Ge4SeS3 in No. 2; HSE06 hybrid DFT; calculated E_g^dir: 1.63 eV
tetragonal TlInTe2; HSE06 hybrid DFT; calculated E_g^dir: 1.09 eV; calculated band gap with SOC: 0.86 eV [experiment: band gap = 0.86 eV (indirect)]